Simulation summary

formula & space group & case & method & remark & result \\
\hline
BiInSe3 & Pnma & (010) slab, film thickness 6.1 Å & HSE12s & doubtful: the step to a band edge, which was taken from another method's bands, may not hold here & calculated smallest direct gap 2.227 eV \\
Sc5SiS4 & I4/m & (110) slab, film thickness 5.8 Å & LDA & - & density of states within about 0.2 eV of the Fermi level 0.482 states/eV per atom \\